Simulation summary

BAs(110) covered by Lu / r²SCAN with HSE06 band edges (remark: this method failed a lab check: a barrier's change between two contacts on one III–V crystal; this method failed a lab check: a barrier's change between two nitrides or other such compounds on Si or Ge) / electron barrier 1.44 eV / hole barrier 0.32 eV
CdSe(0001) covered by NiSi / r²SCAN with HSE06 band edges (remark: this method failed a lab check: a barrier's change between two contacts on one III–V crystal; this method failed a lab check: a barrier's change between two nitrides or other such compounds on Si or Ge) / electron barrier -0.20 eV / hole barrier 1.62 eV
4H-SiC(0001) covered by Zr₅Si₃ / r²SCAN with HSE06 band edges (remark: this method failed its lab check) / electron barrier 0.98 eV / hole barrier 2.15 eV
LaZn on GaN(000-1) / r²SCAN with HSE06 band edges (remark: this method failed its lab check) / electron barrier 1.21 eV / hole barrier 1.94 eV
AlGaAs₂(001) covered by Nb₃Ga₂ / r²SCAN with HSE06 band edges (remark: this method failed its lab check) / electron barrier 0.93 eV / hole barrier 0.80 eV
Si(100) covered by La₂Sn₅ / r²SCAN with HSE06 band edges (remark: this method failed its lab check) / electron barrier 0.27 eV / hole barrier 0.85 eV
fcc Ni(100) on a chalcopyrite MgGeP₂(001) substrate / r²SCAN+rVV10 with HSE06 band edges (remark: this method failed a lab check: a barrier's change between two metals on one substrate) / electron barrier 1.33 eV / hole barrier 0.75 eV
Pt(001) on CaF2(110) (fluorite structure) / r²SCAN+rVV10 with HSE06 band edges / electron barrier 5.36 eV
Fm-3m Ni(100) on Ibam SiS2(010) / r²SCAN+rVV10 with HSE06 band edges (remark: this method failed a lab check: a barrier's change between two metals on one substrate) / electron barrier 2.43 eV / hole barrier 1.44 eV
Na(110) on top of polar orthorhombic hafnia-structured ZrO₂(210) / r²SCAN+rVV10 with HSE06 band edges / electron barrier 0.78 eV
Ti2N on O-terminated diamond(001) / r²SCAN with HSE06 band edges (remark: this method failed its lab check) / electron barrier 3.11 eV / hole barrier 2.19 eV
orthorhombic PtSi(011) on a hexagonal Al₅C₃N(0001) substrate / r²SCAN+rVV10 with HSE06 band edges (remark: this method failed a lab check: a barrier's change between two metals on one substrate) / electron barrier 0.43 eV / hole barrier 1.87 eV
HfOs on Cd2SeTe(110) / r²SCAN with HSE06 band edges (remark: this method failed its lab check) / electron barrier -0.28 eV / hole barrier 1.38 eV
Si(110) covered by YIn₃ / r²SCAN with HSE06 band edges (remark: this method failed its lab check) / electron barrier 0.52 eV / hole barrier 0.60 eV
P63/mmc Ta3AlC2(0001) on R-3 La4Ti3O12(0001) / r²SCAN+rVV10 with HSE06 band edges (remark: this method failed a lab check: a barrier's change between two metals on one substrate) / electron barrier 0.30 eV / hole barrier 4.20 eV
Si(110) covered by Zr₂Si, with interfacial Sb / r²SCAN with HSE06 band edges (remark: this method failed its lab check) / electron barrier 0.24 eV / hole barrier 0.88 eV
amorphous NdTaO4 on GaN / r²SCAN with hybrid band edges (remark: a learned potential made the glass; this method failed a lab check: barrier for electrons; 4f levels left out) / electron barrier 1.872 eV
cubic LaCd(110) on a hexagonal InGaO₃(11-20) substrate / r²SCAN+rVV10 with HSE06 band edges (remark: this method failed a lab check: a barrier's change between two metals on one substrate) / electron barrier -0.27 eV / hole barrier 3.57 eV
IrGa on GaSb(110) / r²SCAN with HSE06 band edges (remark: this method failed its lab check) / electron barrier 0.22 eV / hole barrier 0.32 eV
Si(100) covered by RhSi, with interfacial Cl / r²SCAN with HSE06 band edges (remark: this method failed its lab check) / electron barrier 0.63 eV / hole barrier 0.48 eV
AlGaN₂(10-10) covered by Pt₂Ge / r²SCAN with HSE06 band edges (remark: this method failed its lab check) / electron barrier 1.87 eV / hole barrier 2.32 eV
Ni(111) on LiNbO3(11−20) (lithium niobate structure) / r²SCAN+rVV10 with HSE06 band edges / electron barrier 1.04 eV
tetragonal W₅Si₃(110) on a trigonal SiO₂(01-11) substrate / r²SCAN+rVV10 with HSE06 band edges (remark: this method failed a lab check: a barrier's change between two metals on one substrate) / electron barrier 4.25 eV / hole barrier 3.61 eV
orthorhombic YGe₃(010) on a cubic MgAl₂O₄(100) substrate / r²SCAN+rVV10 with HSE06 band edges (remark: this method failed a lab check: a barrier's change between two metals on one substrate) / electron barrier 2.23 eV / hole barrier 5.04 eV